[SCAN+rVV10] TbAgTe2 (P-42_1m) (remark: not the ground state): largest single-site spin moment (m_max) = 5.830 μB
[DFT-LDA] VTeI (P2_1/m): largest single-site spin moment (m_max) = 1.868 μB
[LDA+U] Cs2Pd2CoS4 (Fmmm): largest single-site spin moment (m_max) = 1.044 μB
[HSE06 hybrid DFT] NaRhF6(001) (Fm-3m), 12.5-Å-thick slab: largest single-site spin moment (m_max) = 1.200 μB
[r2SCAN meta-GGA] CaMoSiO5 (C2/c): largest single-site spin moment (m_max) = 1.208 μB
[r2SCAN+rVV10] NaCrF6(001) (Fm-3m), 4.1-Å-thick slab: largest single-site spin moment (m_max) = 0.882 μB
[HSE06 hybrid DFT] LiHSe (Cc), neutral Li vacancy, 72-atom cell: largest single-site spin moment (m_max) = 0.044 μB
[r2SCAN+D3(BJ)] CsCuF3(101) (P4/mbm), 10.0-Å-thick slab: largest single-site spin moment (m_max) = 0.770 μB
[LDA+U] BaSrUNiO6 (F-43m): largest single-site spin moment (m_max) = 1.682 μB
[HSE03] MnBiO4, (110)-oriented film, thickness t ≈ 8 Å (ordered-cell indices): largest single-site spin moment (m_max) = 2.363 μB
[DFT (PBEsol)] Fr2PdBr6 (Fm-3m), neutral Fr vacancy, 36-atom cell: largest single-site spin moment (m_max) = 0.039 μB
[BLYP] RbFeGaF6 (P312): largest single-site spin moment (m_max) = 3.620 μB